First-principles data

Calculations on Ti substituting for Nb in LuNbSe4 (space group P-6m2) (under -1% of biaxial strain in the (0001) plane, 1 in 4) with PBE+D3(BJ) yield a substitution energy of -0.30 eV.